First-principles data

MgSnSeTe in P4/mmm (+1.5% uniaxial strain along [110], other dimensions held) was studied in LDA, where its calculated E$_{g}$ equals 0.00 eV.
N$_{2}$WZr in P$\bar{6}$, #174 (ε$_{biax}$ = -1% in the (10$\bar{1}$0) plane) was studied in AM05, where its calculated E$_{g}$ equals 0.00 eV.
ordered In$_{0.25}$Ga$_{0.25}$Al$_{0.5}$P in R3m, #160 (ε$_{biax}$ = -1% in the (0001) plane) was studied in PBEsol, where its calculated E$_{g}$ equals 1.05 eV.
Within r²SCAN, InScNAs in P3m1 is found to have a calculated E$_{g}$ of 0.52 eV.
Within r²SCAN0, ordered Sc$_{0.25}$Al$_{0.75}$N in Pm$\bar{3}$m, #221 (+2% axial strain in the [110] direction) is found to have a calculated E$_{g}$ of 4.37 eV.
Within r²SCAN, Te$_{2}$Zr in P$\bar{3}$m1, #164 (ε$_{biax}$ = +0.75% in the (0001) plane) is found to have a calculated E$_{g}$ of 0.00 eV.
CrN$_{3}$Sr$_{2}$ in P$\bar{1}$, #2 (external pressure of 6 GPa) was studied in r²SCAN, where its calculated E$_{g}$ equals 0.87 eV.
BaPt$_{2}$S$_{3}$ in P4$_{1}$2$_{1}$2, #92 (ε$_{biax}$ = +1.6% in the (001) plane, all other strains zero) was studied in HSE06@PBE, where its calculated E$_{g}$ equals 1.88 eV.